## gas-phase formation of Al(CH3O)2Cl and CH4 from Al(CH3O)(CH3)Cl and CH3OH by protonolysis
ωB97M-V//ωB97X-D3(BJ) results
reaction enthalpy ΔH_r (298 K): -120.3 kJ/mol
Gibbs free energy of the products relative to the reactants at 100 °C and 1 bar: -107.4 kJ/mol
Gibbs free energy of the products relative to the reactants at 200 °C and 1 bar: -103.4 kJ/mol
Gibbs free energy of the products relative to the reactants at 300 °C and 1 bar: -99.2 kJ/mol
Gibbs free energy of the products relative to the reactants at 400 °C and 1 bar: -95.0 kJ/mol

## amorphous indium-gallium oxide (1:5 In:Ga), O atom (bonded to 2 In and 1 Ga; 3.54 Å from the defect) at an O vacancy holding two H (charge +2; as one H on metal and a hydroxyl; the missing O was bonded to 1 In and 2 Ga; nearest metals Ga at 1.8 Å, Ga at 1.9 Å, In at 2.5 Å, Ga at 3.2 Å and Ga at 3.6 Å)
r²SCAN results
remark: such values missed their lab check; a learned potential made the glass
electric quadrupole coupling constant C_Q of the O-17 nucleus: 6.06 MHz
EFG asymmetry parameter η: 0.26

## diffusion of the pair of substitutional Cu and a vacancy on Ta sites along the (11-22) twin boundary in WC-type TaN
r²SCAN results
remark: not checked against measurements; not relaxed in its magnetic state
defect segregation energy, E_seg, from the TaN bulk to the boundary (negative for attraction): -3.47 eV

## GaP (gallium phosphide), Tc on the Ga site, defect charge of 0
r²SCAN results
remark: such values missed their lab check, which had only other elements; one k-point can split like atoms by about 0.3 eV
initial-state P 2p core-level binding-energy shift relative to the perfect crystal, averaged over 4 atoms 2.3 Å from the defect center: 0.06 eV
initial-state Ga 2p core-level binding-energy shift relative to the perfect crystal, averaged over 9 atoms 3.8 Å from the defect center: -0.04 eV
initial-state Ga 2p core-level binding-energy shift relative to the perfect crystal, averaged over 3 atoms 3.9 Å from the defect center: -0.04 eV

## a shorted capacitor of polar (Pca21) Hf0.5Zr0.5O2 (001) between RuAl(110) electrodes, 8 cation planes thick, ordered alloy, CsCl-type RuAl strained to fit the film, abrupt single-domain model, polarization counted from cubic fluorite, with 1/2 O added and 1/2 H added for each outermost cation at its top interface, polarized toward the top interface, planes counted from the interface that the polarization points away from
r2SCAN+rVV10 results
remark: not checked against measurements
Bader charge averaged over the cations in cation plane 7: 2.66 e
Bader charge averaged over the cations in cation plane 8: 2.55 e

## [ScCl2(OH)(H2O)3] species in an aqueous medium, geometry: distorted octahedral, multiplicity: 1
B3LYP-D4/C-PCM with no outer waters results
highest normal-mode frequency (harmonic): 3836 cm^-1

## amorphous indium-gallium oxide (1:2 In:Ga), O atom (bonded to 1 In and 2 Ga at 1.81 to 2.21 Å), quenched structure 3, no defects
r2SCAN with semicore states results
remark: such values missed their lab check; a learned potential made the glass
electric quadrupole coupling constant C_Q of the O-17 nucleus: -4.71 MHz

## V_O + S near the interface of a-HfO2 on a-Al2O3, at a depth of 0.1 Å in amorphous Al2O3 from interface 1
HSE results
remark: one site in one model; its depth differs with its charge
total spin magnetization in charge state +3: 1 μ_B
nearest-neighbor distance of the S atom, to O, charge state +3: 1.595 Å
IAO-based partial atomic charge on S at total charge +3: 0.51 e
largest atomic Hirshfeld spin population, on S, charge state +3: 0.64 μ_B

## amorphous gallium-zinc oxide (5:1 Ga:Zn), O atom (bonded to 3 Ga; 2.68 Å from the defect) at an O vacancy (charge 0; the missing O was bonded to 3 Ga; nearest metals Ga at 1.4 Å, Ga at 1.6 Å, Ga at 2.6 Å, Ga at 3.3 Å and Ga at 3.3 Å)
r²SCAN results
remark: such values missed their lab check; a learned potential made the glass; includes a lasting rearrangement of the glass
electric quadrupole coupling constant C_Q of the O-17 nucleus: 4.17 MHz
EFG asymmetry parameter η: 0.23

## a single Cu adatom at an A step (with a square microfacet) of Re(0001)
transition-state theory on PBEsol with r2SCAN+rVV10's prefactor results
remark: the same calculation in r2SCAN+rVV10 missed its lab check on barriers
hop frequency per pathway for crossing the descending step at 25 °C: 610000 s⁻¹
hop frequency per pathway for crossing the descending step at 100 °C: 1.3e+07 s⁻¹
hop frequency per pathway for crossing the descending step at 250 °C: 4.2e+08 s⁻¹
hop frequency per pathway for crossing the descending step at 400 °C: 2.9e+09 s⁻¹

## amorphous mixed oxide of indium, gallium and zinc in the atomic proportions 3:2:1, In atom (with a share of the trapped electrons; neighbours O at 2.16, 2.17, 2.21, 2.22 and 2.28 Å; nearest metal In at 2.92 Å; 4.47 Å from the defect) at interstitial H (charge -1; as a hydroxyl; nearest metals Ga at 2.3 Å, Ga at 2.5 Å, In at 2.6 Å, In at 3.1 Å and In at 3.2 Å)
r²SCAN results
remark: not checked against measurements; a learned potential made the glass; metals trap two of the electrons, and in HSE06 such forms are almost never as stable as charge +1; includes a lasting rearrangement of the glass; without the cell's charged background, about 0.2 eV higher per unit of positive charge; with the core hole its sign may differ
In 1s binding energy shift in the initial-state approximation, relative to the In mean in the pristine film: 0.04 eV
initial-state chemical shift of the In 1s XPS binding energy from the same atom's defect-free value: -0.08 eV

## gaseous Cu(thd), name: (2,2,6,6-tetramethyl-3,5-heptanedionato)copper
binary-encounter-Bethe (BEB) theory on Hartree-Fock orbitals with an ωB97M-V threshold results
remark: not checked against measurements; its ionization threshold is unsure
total electron-impact ionization cross section at 8 eV: 0.00868 Å²
total electron-impact ionization cross section at 10 eV: 0.395 Å²

## pristine Cu(110), ordered monolayer of the carboxylic acid C7H6O2 (R-COOH → RCOO* + ½ H2, R = phenyl), packing density 4.46 molecules/nm², 2 per supercell
rev-vdW-DF2 results
remark: this kind of calculation missed its lab check
ML thickness (top atom of uncoated substrate to top atom of film, leaving out H): 6.5 Å

## β-silicon carbide, Co on the Si site, 3C polytype, charge 0, spin 1/2, about Cs symmetry, nucleus: Si with 4 C at 1.86 to 1.89 Å, 3.13 Å from the atom with the most spin
r2SCAN on HSE06 geometries results
remark: the isotropic part lacks core polarization
²⁹Si isotropic hyperfine coupling constant: -17.4 MHz
²⁹Si anisotropic hyperfine parameter b (with A∥ = a + 2b): -1.74 MHz

## rutile TiO2 (P42/mnm), Mo on Ti's site, charge 0, spin 1, about C2h symmetry, nucleus: Ti with 6 O at 1.93 to 1.98 Å, 3.58 Å from the atom with the most spin, mean of 2 alike
HSE results
remark: hardly checked against measurements for such a metal
⁴⁷Ti Fermi contact term a_iso: -1.15 MHz
axial component of the ⁴⁷Ti hyperfine tensor, (A∥ − a_iso)/2: -0.28 MHz

## α-cristobalite SiO2(101) with 4.9 single silanols per nm², reaction O-AlH2(NEtMe2)* + H2O → O-AlH(OH)(NEtMe2)* + H2 (co-reactant's ligand exchange; following O-H* + AlH3(NEtMe2) → O-AlH2(NEtMe2)* + H2; the grafted Al is bonded to one O of the surface), 1.63 nm² cell
r2SCAN+rVV10 results
zero-point correction to the barrier height measured from the adsorbed reactants: -0.05 eV
ΔZPE (separated reactants → transition state): 0.05 eV
ZPE contribution to the adsorption energy of the intact reactant: 0.10 eV
ZPE contribution to ΔE_rxn (separated products relative to separated reactants): -0.11 eV

## reaction Ru(chd)(CO)* → Ru(CO)* + chd* on Ru(10-15), chd: 1,3-cyclohexadiene
harmonic transition-state theory on rev-vdW-DF2 results
remark: this method missed its lab check on barriers; an adsorbate's ring lies on the surface, and has nearly left its metal
lg(k_fwd/s⁻¹) at 200 °C: 6.6
lg(k_fwd/s⁻¹) at 300 °C: 7.9
lg(k_fwd/s⁻¹) at 400 °C: 8.8

## rutile tin dioxide, Co on the Sn site, charge 0, spin 1/2, about D2h symmetry, nucleus: O with 1 Co at 1.93 Å and 2 Sn at 2.08 to 2.09 Å, 1.93 Å from the atom with the most spin, mean of 4 alike
r2SCAN on HSE06 geometries results
¹⁷O NQCC: 7.66 MHz
site spin magnetisation (Voronoi-cell integration): 0.001 electrons

## α-Al2O3 with a hydroxylated (1-102) facet carrying terminal OH at 4.1 nm⁻² and bridged OH at 4.1 nm⁻², O atom (bonded to C, and to Al of the surface) of intact adsorbed acetylacetone (enol), areal coverage of 0.82 per square nanometer
r2SCAN on r2SCAN+rVV10 geometries results
remark: at best metastable, as a reacted form is lower
ground-state QTAIM charge of O: -1.31 e
net Bader charge of the core-ionized oxygen atom, core-hole charge included: -0.78 e
increase in the adsorbate's Bader electron population with the core hole (an overestimate of the charge transfer): 0.13

## monoclinic zirconia (P21/c), Be on the Zr site, charge state -2, C1 symmetry
HSE06 at r2SCAN's lattice results
average distance between the defect Be atom and 3 neighboring O atoms: 1.549 Å

## monoclinic hafnium oxide, Pd on the Hf site, charge +2, spin 1, about C1 symmetry, nucleus: Hf with 7 O at 2.02 to 2.28 Å, 4.11 Å from the atom with the most spin
r2SCAN on HSE06 geometries results
remark: hardly checked against measurements for such a metal; the isotropic part lacks core polarization
A_iso(¹⁷⁷Hf): -9.27 MHz
¹⁷⁷Hf anisotropic hyperfine parameter b (A∥ = a + 2b): -0.28 MHz

## reaction Ru(Me-amd)2(CO)2* → Ru(CH3NC(CH3)NCH2)(Me-amd)(CO)2* + H* on Al-terminated RuAl(100) precovered with 4.3 C2H5 per nm², 1.61 nm² cell, Me-amd: N,N'-dimethylacetamidinate
RPBE//rev-vdW-DF2 results
remark: it binds differently on the clean surface
change in apparent activation energy relative to the clean surface, both measured from the gas phase: 2.95 eV

## the reaction Al(C2H5)2(hfac)* → Al(C2H5)2* + hfac* on Al/Cu-terminated θ-CuAl2(101), hfac: hexafluoroacetylacetonate
RPBE//rev-vdW-DF2 results
remark: this method puts whole depositions too far uphill; the surface itself rearranges
ΔE of reaction with adsorbates at infinite separation: 0.71 eV

## layered hexagonal (held flat) AlN with Zn on 16.7% of the cation sites and Hf on 16.7% of the cation sites, clamped to the wurtzite phase's (0001) plane at +2% biaxial strain, one quasi-random Al32Zn8Hf8N48 cell
r2SCAN+rVV10 results
Al effective coordination number: 3.7
average first-shell bond length of Al: 1.885 Å
Zn effective coordination number: 3.7
average first-shell bond length of Zn: 1.997 Å
Hf effective coordination number: 4.4
average first-shell bond length of Hf: 2.052 Å